Computed values

1. freestanding (100)-oriented tetragonal ZrO2 (P42/nmc) thin film with a thickness of 8 cation layers, planes indexed in a 3.6 Å × 3.6 Å × 5.2 Å cell, peroxide-type O adatom coverage of 3 per 37 Å² cell on each face: PBEsol on r²SCAN+rVV10 geometries (remark: not checked against measurements; it may have no barrier to the lower form; only metastable) magnitude of the vacuum-level offset between the two faces 0.36 eV
2. unsupported (011) nanosheet comprising 8 cationic layers of m-Hf0.5Zr0.5O2 (P21/c), alternating Hf and Zr planes, 1 HCl adsorbed per 38 Å² cell on each surface: r²SCAN+rVV10 (remark: not checked against measurements; sensitive to the arrangement of H) magnitude of the vacuum-level offset between the two faces 0.09 eV, ΔIP vs. bare film (bulk VBM reference, mean of both surfaces) 1.68 eV